Calculated properties

formula  space group  system  method  remark  calculated band gap [eV]  measured
monoclinic Na$_3$Ag$_2$AuF$_6$  C2/m, No. 12  biaxially strained by +1.6% in the (001) plane  r²SCANh  -  3.24  -
Mg4SnC2Sb  P-6m2  -  HSE  -  0.00  -
monoclinic CrCo$_2$Ni$_2$  C2/m, No. 12  -  HSE  doubtful: the cell isn't fully relaxed  0.00  -
NaCl-type InP  -  -  M06-SX  -  0.00  InP (F-43m): band gap = 1.35 eV (300 K)
orthorhombic Al$_3$InSi$_2$O$_{10}$  Pnn2, No. 34  -  r²SCAN  -  4.88  -
Sc2AsPSe8  C2  -  PBE0  doubtful  1.52  -
fluorite CaF$_2$  -  shear strain of +3.38% between the [110] and [001] directions  DD-r²SCANH  -  12.77  unstrained CaF2 (fluorite, Fm-3m): band gap = 12.11 eV (298 K)
monoclinic MgNbVO$_2$F$_8$  Cm, No. 8  -  GW (G0W0@r²SCAN)  -  6.81  -
HfTa3Nb4  P4/mmm  -  HSE  -  0.00  -
trigonal Cs$_2$ScLuS$_4$  P$\bar{3}$m1, No. 164  -  HSE12  -  3.18  -
trigonal SrPbTeO$_6$  P312, No. 149  shear strain of +1.5% between the [0001] and [11$\bar{2}$0] directions  HSE  -  3.36  -
HgInSbSe  R3m  -  HSE  -  0.00  -
tetragonal PtS  P4$_2$/mmc, No. 131  shear strain of +0.75% between the [001] and [100] directions  revM11  -  6.63  unstrained PtS (P42/mmc): band gap = 0.64 eV (thermal gap)
tetragonal Sr$_2$CaAg$_3$  P4/mmm, No. 123  -  HSE  -  0.00  -
hexagonal Ba$_2$LiAuAs$_2$  P$\bar{6}$m2, No. 187  -  vdW-DF3-opt2  -  0.00  -
tetragonal GaBP$_2$  P$\bar{4}$m2, No. 115  uniaxial strain ∥ [100]: -0.8%  HSEsol  -  0.99  -
rhombohedral NbHfCN  R3m, No. 160  -  HSE  -  0.00  -
AgCu2PS4  Pmn21  +2.4% uniaxial strain along [010]  GW (G0W0@HSE06)  -  2.47  -
orthorhombic PdP$_2$O$_6$  Pmna, No. 53  -  HLE17  -  1.91  -
trigonal CeIrCoO$_6$  P312, No. 149  -  HSE  doubtful  0.87  -
trigonal BaTaNbF$_6$  P312, No. 149  -  HISS+SOC  -  0.37  -
trigonal In$_3$NAs$_2$  P3m1, No. 156  fixed In$_3$NP$_2$ cell  r²SCAN  -  0.00  -
trigonal In$_7$Sn$_2$  P$\bar{3}$1m, No. 162  biaxially strained by +1.6% in the (11$\bar{2}$0) plane  WC  -  0.00  -
hexagonal LaPdSi  P$\bar{6}$m2, No. 187  uniaxial strain ∥ [1$\bar{1}$00]: +2.4%, transverse dimensions constant  HSE  -  0.00  -
cubic HfCu$_3$Se$_4$  P$\bar{4}$3m, No. 215  -  HSEsol  -  0.00  -
CaGeO  P4/nmm  -  r²SCAN  -  0.00  -
tetragonal In$_4$GeBi$_2$S  I$\bar{4}$2m, No. 121  fixed In$_4$GeSb$_2$S cell  HSE  -  0.00  -
rhombohedral BiGaO$_3$  R3c, No. 161  -  GW (G0W0@r²SCAN)  -  4.16  -
orthorhombic Li$_2$HgGeS$_2$Te$_2$  Fmm2, No. 42  -  HSE  -  1.06  -
Pt2ZrTiS4Se4  C2/m  -  LDA (VWN)  doubtful: the gap is so narrow that the bands may be crossed or inverted  0.02  -
CuIn4AlTe8  P-42m  -  HISS+SOC  -  1.27  -
pyrite-type PtN$_2$  -  -  N12  -  1.51  -